MnCo3As4 (space group No. 10); r²SCAN; site moments (Mn): 3.56 μB
Sr4Cu (space group No. 221); r²SCAN; log moment slope with log volume: 0.04; hydrostatic bulk modulus: 17.0 GPa
Ba2RuO3 (space group No. 71); r²SCAN; bulk over shear modulus: 2.60; longitudinal sound speed: 4.70 km/s; transverse sound speed: 2.37 km/s; mean sound speed: 2.66 km/s; Debye temperature: 304 K; minimum lattice thermal conductivity: 0.78 W/(m K)
ZnSnVF6 (space group P-31c); HSE06; computed band gap: 2.70 eV
Cr2Se3 (chromium sesquiselenide) (space group No. 167); r²SCAN; hole mass (in the ab plane): 0.46 m_e; hole mass (along c): 0.31 m_e
CrMnFe2 (space group No. 99); r²SCAN; plasma frequency: 3.44 eV; rms Fermi velocity: 3.05 ×10⁵ m/s; resistivity times mean free path: 15.3 ×10⁻¹⁶ Ω m²; lowest plasma frequency: 3.25 eV; highest plasma frequency: 3.80 eV; resistivity times mean free path along best axis: 14.8 ×10⁻¹⁶ Ω m²
C11H8N2 (space group No. 9); r2SCAN+rVV10 shifted to the HSE06 gap; refractive index at long wavelengths: 1.94; electronic permittivity: 3.76; refractive index at 589 nm: 2.04; birefringence at long wavelengths: 0.465; birefringence at 589 nm: 0.564; Abbe number: 12
β-cesium monoantimonide; r2SCAN+rVV10; nearest neighbours (Sb–Sb): 2.85 Å; nearest neighbours (Cs–Sb): 3.78 Å
Li3Pd4Ga2 (space group No. 164); r²SCAN; interband ε2 (0.5 eV): 51; interband ε2 (0.75 eV): 42; interband ε2 (1 eV): 27; interband ε2 (1.25 eV): 28; interband ε2 (1.5 eV): 22; interband ε2 (2 eV): 10
K2CePuO4 (space group No. 10); r2SCAN+U; volume: 17.7 Å³ per atom
C20H26FNO2 (space group No. 1); r2SCAN+rVV10; electron mass (at 3° from [101]): 4.1 m_e; electron mass (at 4° from the normal to the ac plane): 36 m_e
C14H4N2O8Zn2 (space group No. 136); r2SCAN+rVV10; mean Bader basin volume (Zn): 10.1 Å³; mean Bader basin volume (C): 8.7 Å³; mean Bader basin volume (O): 17.4 Å³; mean Bader basin volume (N): 12.3 Å³; mean Bader basin volume (H): 6.0 Å³